Crystal, Space group, Case, Functional, Surface energy per unit area [J m⁻²]
CaBe2N2, I4/mcm, (001) surface, r2SCAN, 1.09
perovskite SnCaO3, -, (001) surface plane, r2SCAN, 1.44
magnesium palladium telluride MgPdTe, "F-43m, no. 216", (110) surface plane, r2SCAN, 0.66
Zr2Ir, I4/mcm, (110) surface, r2SCAN, 1.89